The reaction F* + HfCl4 → Cl* + HfFCl3 at a full inhibitor layer of aniline (bound by aniline → aniline*; 3.3 per nm²) on non-crystalline HfO$_{2}$ with an areal fluorine density of 6.7 atoms nm⁻² (1.19 nm² supercell, gas pressure 10 Pa) was studied in transition-state theory on optB88-vdW//r2SCAN+rVV10 (remark: not checked against measurements; from a constrained structure, not a true saddle; one patch of a glass that a learned potential made; the slab has a lower form; the top may be a constrained point on the way into the layer; with estimated vibrations), where its log10(net TOF / s⁻¹) at 150 °C, without competing reactions equals -1.2, its log10(net TOF / s⁻¹) at 250 °C, without competing reactions equals -1.2 and its log10(net TOF / s⁻¹) at 350 °C, without competing reactions equals -1.1.
Within transition-state theory on optB88-vdW//r2SCAN+rVV10, the reaction Hf(NMe2)4 → Hf(NMe2)3* + NMe2* (Hf(NMe2)4 = tetrakis(dimethylamido)hafnium) at a full inhibitor layer of acetone (bound by acetone → C3H5O* + ½ H2; 4.7 per nm²), less one molecule per cell, on clean W(110) (1.48 nm² supercell, gas pressure 10 Pa) (remark: not checked against measurements; from a constrained structure, not a true saddle; the product can fall back, so it assumes a further step that takes 1 s; with estimated vibrations) is found to have a log10(net TOF / s⁻¹) at 150 °C, without competing reactions of -12.0, a log10(net TOF / s⁻¹) at 250 °C, without competing reactions of -13.5 and a log10(net TOF / s⁻¹) at 350 °C, without competing reactions of -14.5.